Computed values

Co1 Si1 Ti1 [P-62m, No. 189] was studied in r²SCAN, where its density equals 5.82 g/cm³, its energy above competing phases equals 22 meV/atom, its cohesive energy equals 5.42 eV/atom and its states at Fermi level equals 0.38 per eV per atom.